Simulation summary

- Ca₂CoRh₂Ir₂B₄ (Fmmm, no. 69): r2SCAN avg. Im ε_inter for λ from 800 to 2500 nm 21
- β-niobium subcarbide (P-31m, no. 162): r2SCAN avg. Im ε_inter for λ from 800 to 2500 nm 35
- SrRhBi (P2₁/m, no. 11): r2SCAN+rVV10 avg. Im ε_inter for λ from 800 to 2500 nm 19
- Sc₆Ru₅Sb (Immm, no. 71): r2SCAN avg. Im ε_inter for λ from 800 to 2500 nm 39
- IrCu4Zn (Cmmm): r2SCAN avg. Im ε_inter for λ from 800 to 2500 nm 34
- LaAg₂Bi₂ (Cmcm, no. 63): r2SCAN+rVV10 avg. Im ε_inter for λ from 800 to 2500 nm 24
- SrMg5Si2 (Immm): r2SCAN avg. Im ε_inter for λ from 800 to 2500 nm 22
- Ni₂PdSn₄ (R-3m, no. 166): r2SCAN avg. Im ε_inter for λ from 800 to 2500 nm 27
- Y3NiPd2 (P4/mmm): r2SCAN avg. Im ε_inter for λ from 800 to 2500 nm 9.6
- ZrMoN₂ (Pnma, no. 62): r2SCAN avg. Im ε_inter for λ from 800 to 2500 nm 18
- La2GaTe (P4/mmm): r2SCAN+rVV10 avg. Im ε_inter for λ from 800 to 2500 nm 21
- YZnSi (P63/mmc): r2SCAN avg. Im ε_inter for λ from 800 to 2500 nm 16
- Pd₂Pt₃Sn₂ (C2/m, no. 12): r2SCAN avg. Im ε_inter for λ from 800 to 2500 nm 30
- Sc₄AuC₂As (P-6m2, no. 187): r2SCAN avg. Im ε_inter for λ from 800 to 2500 nm 11
- TaRuZn (Cmcm, no. 63): r2SCAN avg. Im ε_inter for λ from 800 to 2500 nm 22
- Mg₃Pd₅ (Pbam, no. 55): r2SCAN avg. Im ε_inter for λ from 800 to 2500 nm 36